First-principles data

monoclinic HfO2 [P21/c], Ti on Hf's site next to Zr on Hf's site, charge -1, spin 1/2, about C1 symmetry, nucleus: Hf with 7 O at 2.05 to 2.25 Å, 3.41 Å from the atom with the most spin by r²SCAN on HSE06 geometries (remark: hardly checked against measurements for such a metal; the isotropic part lacks core polarization) → isotropic hyperfine coupling constant of ¹⁷⁷Hf 7.28 MHz, dipolar ¹⁷⁷Hf hyperfine coupling constant T (A∥ = a$_{iso}$ + 2T) 0.12 MHz